Simulation summary

Al3As5In3Sb (space group P3m1, No. 156) by vdW-DF-C09 => calculated largest spacing between adjacent energy levels near the Fermi level 0.273 eV, calculated gap between the highest occupied and lowest unoccupied levels 0.273 eV
SrMoO4 (space group C2/c), Au substituting for Mo, 1 in 4 by DD-RSH-CAM => calculated largest spacing between adjacent energy levels near the Fermi level 3.186 eV, calculated gap between the highest occupied and lowest unoccupied levels 3.186 eV, total magnetization of the cell 3 μ_B, largest atomic spin magnetic moment 0.767 μ_B
AgGaTe2 (space group I-42d), Co substituting for Ag, 1 in 10 by DFT-r2SCAN (remark: doubtful: the moment doesn't fit the electron count, so bands are partly filled on this k-mesh) => calculated largest spacing between adjacent energy levels near the Fermi level 0.717 eV, calculated gap between the highest occupied and lowest unoccupied levels 0.000 eV [measured: undoped AgGaTe2 (chalcopyrite, I-42d): band gap = 1.32 eV (direct)]
H4IP (space group P4/nmm, No. 129), As dopant on a P site, 1 in 8 by HSE06+D3(BJ) => calculated largest spacing between adjacent energy levels near the Fermi level 4.818 eV, calculated gap between the highest occupied and lowest unoccupied levels 4.818 eV